- amorphous Si2N2O (1.7 NH2/nm², 3.4 OH/nm², 3.4 NH/nm²), AsH3 adsorbed, lateral cell area: 1.18 nm²: r²SCAN+rVV10 (remark: one patch of a glass that a learned potential made; the slab has a lower form) nearest-neighbour distance from the molecule's As to surface H 2.88 Å, total Bader charge of the adsorbed molecule 0.02 e
- Si(110), with one H on each top Si atom, AsH3 adsorbed, 1.25 nm² cell: r²SCAN+rVV10 nearest-neighbour distance from the molecule's As to surface H 3.02 Å